When an O atom (bonded to 1 In and 3 Zn; 3.69 Å from the defect) at an O vacancy (charge 0; the missing O was bonded to 2 In and 2 Zn; nearest metals In at 1.8 Å, Zn at 1.8 Å, Zn at 2.5 Å, In at 2.7 Å and Zn at 3.1 Å) in amorphous In-Zn oxide (In:Zn = 1:2) is calculated with DFT-r2SCAN (remark: not checked against measurements; a learned potential made the glass; with the core hole its sign may differ), the initial-state ΔBE(O 1s) vs. the O mean in the defect-free film is -0.06 eV and the O 1s binding energy shift in the initial-state approximation, relative to the same atom without the defect is -0.07 eV.

When Cu on Ga's site next to a vacancy of As in zinc-blende GaAs [F-43m] (charge +1, atom: Cu with 3 As at 2.30 Å, part of the defect) is calculated with HSE06 ΔSCF on r2SCAN geometries (remark: such values missed their lab check, which had only other elements; one k-point can split like atoms by about 0.3 eV), the Cu 2p core-level shift with respect to Cu_Ga in the -2 charge state is 0.93 eV.

We ran PBEsol on HSE06 geometries on the complex formed by a Si substitutional on Al and the N self-interstitial in 2H-AlN (charge -1, spin 1/2, about C1 symmetry, nucleus: N with 3 Al at 1.84 to 1.95 Å and 1 Si at 1.85 Å, 1.85 Å from the atom with the most spin) (remark: this charge is never the stable one; the sign means little, as η is near 1) and found that its ¹⁴N quadrupole coupling constant e²qQ/h is -1.24 MHz.

When the adsorbed product of the step SiMe3* → SiMe2* + Me* (earlier: SiMe3(NMe2) dissociates at its bond to NMe2) on uncovered (111) face of rhodium (surface coverage 1.01 nm⁻²) is calculated with r2SCAN on r2SCAN+rVV10 geometries (remark: the product may have lower forms), the Φ_(surface+adsorbate) is 4.02 eV.

When AlP (F-43m) with Se replacing 1.56% of the P atoms (3.8×10²⁰ cm⁻³) (without spin-orbit coupling, periodic arrangement of neutral dopant atoms, undoped bulk r2SCAN cell dimensions) is calculated with HSE06 on r2SCAN geometries (remark: not checked against measurements), the shift of the lowest split CBM level upon doping is -0.121 eV, the spectral weight of the lowest CBM-derived level is 33 %, the dopant-induced shift of the second-lowest CBM sublevel is -0.010 eV and the spectral weight of the second-lowest CBM-derived level is 67 %.

When an ordered monolayer of the thiol C6H6S (R-SH → RS* + H*, R = phenyl, H* on a surface anion) on unpassivated (110) face of rutile-structured GeO₂ (surface density 2.8 molecules per nm², 1 in each cell) is calculated with rev-vdW-DF2 (remark: sensitive to the slab's thickness), the mean number of adsorbate–substrate bonds is 1 per molecule and the S_ads–Ge_surf bond distance is 2.33 Å.

When a W atom (bonded to 4 N, and to O of the surface) of intact adsorbed W(NtBu)2(NMe2)2 on bare, unpassivated (100) MgO (surface coverage 0.57 nm⁻²) is calculated with PBEsol ΔSCF on r2SCAN+rVV10 geometries (remark: its lab check passed, but had no case like this; its calibration, in a metal, may not carry over; less sure for a transition metal in a compound), the W 4f7/2 core-level binding energy (CLBE, from the surface's pre-adsorption vacuum level, aligned to one measured peak) is 37.65 eV.

We ran transition-state theory with Eckart tunneling on PBE0-D3(BJ)//ωB97X-D3(BJ) on the gas-phase protolysis WH2Cp2 + (CH3)2NNH2 → WH(CH3N(CH3)NH)Cp2 + H2 (remark: the same calculation in ωB97M-V missed its lab check on rates) and found that its log10 of the high-pressure-limit rate constant (cm³ molecule⁻¹ s⁻¹) at 100 °C is -51.8, its log10 of the high-pressure-limit rate constant (cm³ molecule⁻¹ s⁻¹) at 200 °C is -44.1, its log10 of the high-pressure-limit rate constant (cm³ molecule⁻¹ s⁻¹) at 300 °C is -39.0 and its log10 of the high-pressure-limit rate constant (cm³ molecule⁻¹ s⁻¹) at 400 °C is -35.4.

When the ligand-exchange pathway from W(CH₃)₃F₃ + Al(CH₃)₃ to W(CH₃)₄F₂ + Al(CH₃)₂F in the gas phase is calculated with r2SCAN-D4//ωB97X-D3(BJ) (remark: not checked against measurements), the ΔHr(T = 298 K) is -38.5 kJ/mol.

When Al on Ti's site next to a vacancy of O in tetragonal SrTiO3 [I4/mcm] (charge +2, spin 1/2, on the O site with 4 Sr and 2 Ti at a mean 2.49 Å, about C1 symmetry, nucleus: Ti with 6 O at 1.83 to 2.28 Å, 2.28 Å from the atom with the most spin, mean of 2 alike) is calculated with DFT-HSE06 (remark: some of the distortion may be the host's own), the smallest-magnitude principal value of the ⁴⁷Ti hyperfine tensor is 0.19 MHz, the principal titanium-47 hyperfine parameter of intermediate magnitude is 1.01 MHz, the ⁴⁷Ti hyperfine matrix eigenvalue with the largest absolute value is 1.12 MHz and the core-polarization contribution to the ⁴⁷Ti isotropic hyperfine coupling is -0.26 MHz.

We ran PBEsol on r2SCAN geometries on vacancy-mediated Sc diffusion in IrAl [Pm-3m] (on the Al sublattice, in a pair with one Al vacancy) (remark: not checked against measurements) and found that its binding energy of the solute–vacancy pair (positive values mean binding) is 0.00 eV.

We ran rev-vdW-DF2 on the band of the antisymmetric Ru-N stretch of N bonded to two C and two Ru (mixed with the skeletal bend at N bonded to two C and two Ru; one mode per cell) at the reacting site after the step NMe2* → MeN=CH2* + H* (earlier: NMe2 is adsorbed alone) on uncovered (0001) face of ruthenium (1.0 nm² per periodic cell) (remark: not checked against measurements; the product may have lower forms) and found that its absolute IR intensity A per cell (E-field perpendicular to the surface) is 0.0 km/mol.

When a Cr substitutional on Si in TiSi₂ [Fddd] (rich limits from the elemental reference phases or the onset of spontaneous vacancy formation, neglecting secondary compound phases) is calculated with PBEsol on r2SCAN geometries (remark: not checked against measurements), the defect formation energy of dissolved Cr, Ti-rich chemical potentials, bulk Cr reference is 1.11 eV and the defect formation energy of dissolved Cr, Si-rich chemical potentials, bulk Cr reference is 2.12 eV.

When the reaction Si-O + NH3 → Si-NH2 + H-O of one molecule with one Si-O bond in Hf₂Si₂O₅N₂ with an amorphous structure (at one 1.59 Å bond picked for a low transition state, with the attacked Si bonded to 3 O and 1 N, and the leaving O to 1 Si and 1 Hf at an angle of 132° to the bond, at the transition state) is calculated with r2SCAN+rVV10 (remark: a learned potential made the glass; other bonds change too; the highest of 3 saddles), the Si–O distance for the scissile bond (attacked to departing atom) is 2.35 Å, the r(Si_attacked–N_molecule) is 1.85 Å, the internuclear distance r from the transferred H to the N of the attacking molecule is 2.55 Å and the leaving O–transferred H separation is 0.97 Å.

We ran HSE06 ΔSCF on r2SCAN+rVV10 geometries on an O atom (bonded to C and Hf; one of 4 alike) of intact adsorbed Hf(OEt)4 on OH-terminated amorphous SiO₂ (4.1 OH nm⁻²) (surface coverage 0.34 nm⁻²) (remark: not checked against measurements; one small patch, and a learned potential made the glass; the surface is metastable, as it has a lower form; at best metastable, as a reacted form is lower) and found that its core-level O 1s binding-energy shift (relative to O bonded to C and Hf in gaseous Hf(OEt)4, a mean over 4 such atoms) is 0.11 eV.

When 2H-MoS₂ (space group P63/mmc) doped with 2.3×10²¹ cm⁻³ zirconium occupying 12.5% of the molybdenum sites (layered crystal in bulk form, neutral dopant superlattice, r2SCAN+rVV10 cell parameters of the undoped host, SOC excluded) is calculated with HSE06 on r2SCAN+rVV10 geometries (remark: not checked against measurements; its carriers are neither clearly free nor bound; the valence band edge is ill-defined), the ΔE on doping of the lowest split VBM level is -0.690 eV, the VBM spectral weight (lowest split component) is 19 %, the dopant-induced energy shift of the second-lowest-lying state split from the valence-band edge is 0.534 eV and the weight of the second-lowest split VBM level in the spectral function is 77 %.

When Si replacing Hf in the TiN(001) / a-HfO₂ / TiN(001) stack (1-N/5-O bonded site in the amorphous HfO₂, 3.1 Å from the outer electrode plane at interface 1, 8.6×10¹³ cm⁻²) is calculated with LAK (remark: one site in one model; the defect moves or rebonds away from this site; includes a wider rearrangement of the stack; not checked against measurements), the formation energy ΔE_form at μe = electrode Fermi energy (reference phases: Si and HCP Hf) is 2.87 eV.

We ran r2SCAN ΔSCF on r2SCAN+rVV10 geometries on a Mo atom (in ClMoO2; bonded to 2 O and Cl, and to Ag of the surface) of the adsorbed product of the step MoO2Cl2 → MoO2Cl* + Cl* on uncovered (111) face of silver (surface coverage 0.87 nm⁻²) (remark: its lab check passed, but had no case like this; its calibration, in a metal, may not carry over; the product may have lower forms; less sure for a transition metal in a compound) and found that its binding energy of the Mo 3d5/2 photoemission line (zero at the Fermi level, calibrated using one measured line) is 229.67 eV.

When an In atom (bonded to 6 O; 3.88 Å from the defect) at an O vacancy with one H 4.1 Å away (charge -1; as H on metal; the missing O was bonded to 2 In and 2 Zn; the metals nearest to the vacant site are Zn at 1.6 Å, In at 1.8 Å, In at 2.5 Å, In at 3.1 Å and Zn at 3.3 Å) in amorphous oxide of In and Zn in the atomic ratio 1:1 is calculated with LAK on r2SCAN geometries (remark: such values missed their lab check, which had only other elements; a learned potential made the glass; metals trap two of the electrons, and in HSE06 such forms are almost never as stable as charge +1), the quadrupole coupling constant C_Q of ¹¹⁵In is 157 MHz.

When near-interface Nb_Hf in an a-HfO₂/a-SiO₂ stack (within a-HfO₂, 0.2 Å beyond interface 2, first shell of 7 O) is calculated with DFT-HSE06 (remark: one site in one model; this method missed its lab check; includes rebonding), the E − EV of amorphous HfO₂ for the vertical +1 → 0 transition is 4.30 eV, the E_rel (q: +1 → 0, after the vertical transition) is 1.19 eV, the E − EV of amorphous HfO₂ for the vertical 0 → +1 transition is 1.94 eV, the E_rel (q: 0 → +1, after the vertical transition) is 1.18 eV and the mass-weighted displacement ΔQ between charge states +1 and 0 is 4.2 amu^½ Å.

We ran r2SCAN+rVV10 on SnO [P4/nmm] (litharge structure) and found that its cell parameter a is 3.799 Å and its lattice parameter c is 4.776 Å. Experiment gives SnO (P4/nmm) a = 3.77 Å (tetragonal).

When Ni on In's site at the In core of the 30° Shockley partial in InP [F-43m] (Burgers vector 1/6⟨112⟩, line along ⟨110⟩, glide plane (111), core structure: glide set, with its core atoms paired along the line, one defect per 16.7 Å of line) is calculated with DFT-r2SCAN (remark: this method missed its lab check in Si), the binding energy to the dislocation (positive = attractive) at a Fermi level 0.56 eV above the VBM is 0.90 eV and the binding energy to the dislocation (positive = attractive) at a Fermi level 1.01 eV above the VBM is 0.42 eV.

When a Si vacancy near the HfO₂/Si(001) interface (3.0 Å into the Si from interface 2, the lower (001) face of Si against HfO2, at a site bonded to 4 Si, Fermi level at the VBM of Si, against Si) is calculated with HISS (remark: one site in one model; a broken-symmetry spin state; not checked against measurements), the ΔEf, charge state 0 is 3.97 eV.

We ran RPBE on r2SCAN geometries on vacancy-mediated Li diffusion in VN [P-6m2] (substitutional on the V site, paired with a V vacancy, chemical potentials limited by the elemental phases or spontaneous vacancy formation, competing compounds neglected) (remark: the same calculation in r2SCAN missed its lab check; a structure wasn't relaxed in its final electronic state; diffusion in real samples may be far faster) and found that its activation energy for diffusion including vacancy formation in the vanadium-rich limit is 5.68 eV and its activation energy for diffusion including vacancy formation in the nitrogen-rich limit is 3.74 eV.

We ran rev-vdW-DF2 on the band of the N-H stretch of weakly hydrogen-bonded NH bonded to two Si (3 modes per cell) at the reacting site after the step N-H* + HfCl4 → N-HfCl3* + HCl on (10-10)-oriented β-Si₃N₄ with 4.5 NH₂ and 4.5 NH surface species per nm² (1.3 nm² per periodic cell) (remark: not checked against measurements; the product may have lower forms) and found that its absolute IR intensity A per cell (E-field perpendicular to the surface) is 130 km/mol.

We ran HSE06+D3(BJ) on an S vacancy near the interface of amorphous HfO₂ on monolayer MoS₂ (1.5 Å into the monolayer MoS2 from interface 1, at a site bonded to 3 Mo, Fermi level at the VBM of monolayer MoS2, against orthorhombic S8) (remark: one site in one model; not checked against measurements) and found that its ΔEf, charge state +1 is 3.39 eV, its ΔEf, charge state 0 is 3.59 eV and its ΔEf, charge state -2 is 7.01 eV.

We ran optB88-vdW//rev-vdW-DF2 on the reaction SiBr2CH3* → CH3* + SiBr2* on Si-terminated hexagonal MoSi2(10-11) (remark: not checked against measurements) and found that its reaction energy E_rxn, non-interacting separate adsorbates is -0.40 eV.

We ran harmonic transition-state theory on optB88-vdW//rev-vdW-DF2 on the reaction Sc(Me-amd)Cp2* → Sc(CH3NC(CH3)NCH2)Cp2* + H* on Al/Sc-terminated Al3Sc(111) precovered with 2.0 Me-amd per nm² (2.03 nm² cell, Me-amd: N,N'-dimethylacetamidinate) (remark: the same calculation in rev-vdW-DF2 missed its lab check on clean surfaces' barriers; may be too fast, as any rise to the separated fragments isn't counted) and found that its log10 of the forward rate constant in s⁻¹ at 200 °C is 1.7, its log10 of the forward rate constant in s⁻¹ at 300 °C is 3.5, its log10 of the forward rate constant in s⁻¹ at 400 °C is 4.8 and its log10 of the unblocked reaction probability per gas-surface encounter at 300 °C (no blocking by the layer) is -5.9.

We ran r2SCAN+rVV10 on a shorted capacitor of polar (Pca21) Hf0.5Zr0.5O2 (001) between Mo(110) electrodes (8 cation planes thick, ordered alloy, bcc Mo strained to fit the film, abrupt single-domain model, polarization counted from cubic fluorite, polarized from bottom to top, with one added H atom between cation planes 6 and 7 from the bottom, one per 79 Å², neutral cell, planes counted from the interface that the polarization points away from) (remark: not checked against measurements) and found that its DOS at the Fermi level in cation layer 7 is 0.011 per eV per cation and its DOS at the Fermi level in cation layer 8 is 0.17 per eV per cation.

When an O atom (bonded to 3 In and 1 Zn; 1.77 Å from the defect) at interstitial H (charge +1; as a hydroxyl; nearest metals Zn at 2.5 Å, Zn at 2.5 Å, Zn at 2.6 Å, In at 2.7 Å and In at 3.2 Å) in amorphous In-Ga-Zn oxide (In:Ga:Zn = 2:1:3) is calculated with DFT-r2SCAN (remark: not checked against measurements; a learned potential made the glass; includes a lasting rearrangement of the glass; without the cell's charged background, about 0.2 eV higher per unit of positive charge; with the core hole its sign may differ), the initial-state ΔBE(O 1s) vs. the O mean in the defect-free film is -0.07 eV and the O 1s binding energy shift in the initial-state approximation, relative to the same atom without the defect is 0.09 eV.

When a near-interface O vacancy with incorporated H in the Si₄O₅N₂/Si(001) stack (4.7 Å deep in a-Si₄O₅N₂, measured from interface 1) is calculated with DFT-HSE06 (remark: one site in one model; the defect moves or rebonds away from this site; its rebonding leaves an atom further out short of a bond; not checked against measurements), the E_bind(H) referenced to H interstitial 4.3 Å deep in a-Si₄O₅N₂, EF = EV of Si, positive for binding is 1.49 eV.

We ran DD-PBE0 on HSE06 geometries on Sr on Hf's site in monoclinic HfO2 [P21/c] (charge -1, spin 1/2, about C1 symmetry, nucleus: Sr with 7 O at 2.28 to 2.48 Å, part of the defect, 2.38 Å from the atom with the most spin) (remark: this charge is never the stable one) and found that its ⁸⁷Sr QCC (eQV_zz/h) is 78.2 MHz and its Voronoi spin population of the atom is 0.018 electrons.